Simulation summary

Within r²SCAN+D3(BJ)-ATM, orthorhombic Sn2OFBr (Cmme, orthorhombic) is found to have a theoretical min. direct gap of 2.162 eV. Within HLE16, the (100) surface of Ra2TeF2 (I4/mmm) (4.4 Å film) is found to have a theoretical min. direct gap of 2.492 eV. A sheet of TeAsI (P21/m) (2 layers) was studied in HSE06+D3, where its theoretical min. direct gap equals 1.512 eV. Within HSE12s, the (001) surface of KNO2 (P21/c) (13.4 Å film) is found to have a theoretical min. direct gap of 5.002 eV.